Cu on the Ni sublattice at the Σ5 (310)[001] symmetric tilt GB of NiSi2 with the fluorite structure, Ni substitutional site, 0.2 Å off the boundary plane, 1 solute/0.92 nm² by r2SCAN (remark: not checked against measurements) → solute segregation energy, referenced to a substitutional site in bulk NiSi2 (negative values favour segregation) -1.45 eV